the reaction CHCHCHCHCHC* → CHCCHCHCHC* + H* on Al/Ru-terminated RuAl(110) by harmonic transition-state theory on r2SCAN+rVV10//rev-vdW-DF2 (remark: the same calculation in rev-vdW-DF2 missed its lab check on barriers; the slab's lower magnetic state isn't used) => log10 k_fwd (s⁻¹) at 200 °C 8.3, log10 k_fwd (s⁻¹) at 300 °C 9.2, log10 k_fwd (s⁻¹) at 400 °C 9.9, log₁₀(k_−1/s⁻¹), reverse step, per site with θ = 1 for each reacting adsorbate, T = 300 °C 2.2
amorphous C96H54 (a-C:H, [H] = 36 at.%), reaction C=C + HBr → C(Br)-CH of one molecule with one C=C bond, lowest among the bonds of this kind examined by r2SCAN+rVV10 (remark: barely checked against measurements; the glass is a bond-switching model; probably about 0.2 eV too low, to judge by coupled cluster on molecules) => ΔE‡ (relative to the separated gas molecule and glass) 0.34 eV
monoclinic HfO2, Nb–N defect pair (Nb_{Hf}–N_{i}), charge -1, spin 1/2, about C1 symmetry, nucleus: Hf with 7 O at 2.03 to 2.86 Å and 1 N at 2.18 Å, 3.53 Å from the atom with the most spin by r2SCAN on HSE06 geometries (remark: this charge is never the stable one) => Voronoi spin population of the atom 0.010 electrons
hexacoordinate site on the (100) face of ScF3, reaction ScBr* + 2 F* → Sc vacancy + ScF2Br(g) at a top Sc atom (originally bonded to 6 F), cell area 1.62 nm² by r2SCAN+rVV10 (remark: not checked against measurements; includes a rearrangement of the surface; the vacancy's form may be peculiar to r2SCAN+rVV10) => desorption energy (E_des) of the etch product 4.67 eV
InAlP2, P-4m2 phase, with 6.25% of P replaced by S (1.4 × 10^21 cm^-3), atomically ordered alloy, neutral dopants on a regular lattice, r2SCAN cell of the dopant-free crystal, SOC off by TASK on r2SCAN geometries (remark: not checked against measurements; the Fermi level is uncertain; the sampled k-points may miss some valleys) => penetration of the Fermi level into the conduction band 0.274 eV
the aqueous equilibrium [V(H2O)6]³⁺ + NH2OH ⇌ [V(NH2OH)(H2O)5]³⁺ + H2O, ligand, in any protonation state: hydroxylamine by ωB97M-V/C-PCM//B3LYP-D4 with no outer waters (remark: the same calculation in ωB97M-V/SMD missed its lab check) => log10 of the complex formation constant at 25 °C 10.2
α-cristobalite SiO2(101) with a single-silanol density of 4.9 nm⁻², loss peak (mostly the O-H stretch of OH bonded to Hf; the higher in wavenumber of 2 such) in the infrared difference spectrum (after less before, reacting groups only, field normal to the surface, 20 cm-1 line width) of the step Hf-O-H* + AlMe3 → Hf-O-AlMe2* + CH4 (earlier: HfCl4 binds at O-H and loses Cl as HCl, then H2O replaces the grafted group's Cl with OH, releasing HCl (three times)), simulation cell of 1.6 nm² by r2SCAN+rVV10 (remark: such values missed their lab check in r2SCAN+rVV10; the product may have lower forms) => harmonic wavenumber 3928 cm-1
a regular Si-O bond near the interface of HfSiO4 on Si(001), 0.1 Å into the Si from interface 1, the upper (001) face of Si against HfSiO4, total charge 0, reaction: among the atoms of Si-O + H2O, a step that breaks O-H and forms Si-O and O-H by r2SCAN meta-GGA (remark: one path at one site in one model; a more direct path may be much lower; only H's modes are counted; not checked against measurements) => ΔZPE of the forward barrier for H -0.027 eV, zero-point energy contribution to the forward reaction barrier for deuterium -0.019 eV, ZPE correction to the reverse activation energy (H) -0.023 eV, ZPE(transition state) − ZPE(final state) for deuterium -0.016 eV, change in reaction energy due to zero-point energy, for hydrogen -0.004 eV, change in reaction energy due to zero-point energy, deuterated -0.003 eV